First-principles data

Ru thermal ALD process [RuCl₂(CO)₃]2/HCOOH on Ru(0001), doses: 10 Pa for 2 s then 100 Pa for 10 s, with 5 s purges; a mean-field microkinetic model on rev-vdW-DF2 (worse than guessing on published processes) (remark: this model missed its lab check; the model has no sink for the precursor's carbon, so any that stays limits growth; rests on which adsorbates are assumed to crowd each other; the film may be impure); bottom of the ALD process temperature window, scan of 50–400 °C: 250 °C
thermal ALD of iridium on Ir(111) with IrH(PF₃)₄ as the precursor, followed by O₃ and then H₂, doses: 10 Pa for 2 s then 100 Pa for 10 s then 100 Pa for 10 s, with 5 s purges; a mean-field microkinetic model on optB88-vdW//rev-vdW-DF2 (worse than guessing on published processes) (remark: this model missed its lab check; saturation is unsure, as dense layers rebuild the surface; the window has gaps); bottom of the ALD process temperature window, scan of 50–400 °C: 50 °C